DFT results

- magnesium platinum antimonide (Mg₂Pt₅Sb) (Pbam, #55), neutral V_Pt defect (site 2 of 3), 32-atom cell, from the pure elements: r2SCAN+SOC (remark: doubtful: it includes the strain energy of another functional's geometry) defect formation energy 0.93 eV
- In4AlPSb4 (Imm2), (100) surface, 6.7 Å film: HISS (remark: doubtful: this k-mesh is coarse for a metal) electron affinity 4.38 eV
- Ca₂RhPt₃Sn₄ intermetallic (P4̄m2, #115), neutral V_Ca defect, 30-atom cell: HISS density of states within about 0.4 eV of the Fermi level 0.335 states/eV per atom
- Hg3ZnS4 (P-43m), neutral Zn interstitial, 32-atom cell: r2SCAN largest shift of a host atom 2.944 Å
- Pt₅Cu intermetallic (P4/mmm, #123), neutral Oᵢ defect, 24-atom cell, Pt-rich: PBEsol defect formation energy 1.72 eV
- Mn₄Co₈Al₂SnSi (C2/m, #12): PBEsol energy of formation -0.32 eV/atom
- Ta₂Co intermetallic (I4/mcm, #140): SG4 calculated band gap 0.00 eV; vs lab value: band gap = 0 eV (C16, a metal, no gap)
- Hf₂Zr₂Se₅Te₃ (P3m1, #156), neutral V_Se defect (site 5 of 5), 36-atom cell: rMS-RPBEl density of states within about 0.4 eV of the Fermi level 0.339 states/eV per atom
- CaScZnGa intermetallic, (110)-cut slab, about 7 Å thick, with La for the outermost Ca: PBEsol mean distance to the nearest neighbour 2.914 Å, height between the outermost atoms 5.455 Å, distance from a replaced site to the nearest atom of the rest of the film 3.047 Å
- barium gold silver phosphide (Ba₈Au₂AgP) (P2/m, #10), neutral Nᵢ defect, 24-atom cell: r2SCAN density of states within about 0.4 eV of the Fermi level 0.708 states/eV per atom
- barium lanthanum tantalum oxide (Ba₂LaTaO₆) (R3̄, #148), Sb_Ta defect, 1 in 4: BLYP calculated widest gap near the Fermi level 3.862 eV, calculated gap between filled and empty levels 3.862 eV
- CaY2ZrO6 (R3), Cd substituting for Y (site 2 of 2), 1 in 8: r2SCAN lattice constant a 5.703 Å, lattice constant c 14.97 Å, mean distance from the doped site to its 6 nearest neighbours 2.325 Å, change in volume per atom -0.036 %
- zirconium copper germanide (ZrCuGe) (Pnma, #62), Hf_Zr defect, 1 in 8: r2SCAN substitution energy 0.33 eV
- trinickel silicide (Pm3̄m, #221), (311)-oriented surface, 4.2 Å film: r2SCAN density of states within about 0.2 eV of the Fermi level 0.901 states/eV per atom
- lanthanum rhodium selenide (La₃RhSe₂) (I4/mmm, #139), (110)-oriented surface, 12.1 Å film: optB88-vdW density of states within about 0.2 eV of the Fermi level 0.621 states/eV per atom
- indium gallium phosphide (In₆GaP₇) (R3, #146), Sn_P defect (site 3 of 3), 1 in 14: r2SCAN lattice constant a 10.99 Å, lattice constant c 10.26 Å, mean distance from the doped site to its 4 nearest neighbours 2.705 Å, change in volume per atom 2.529 %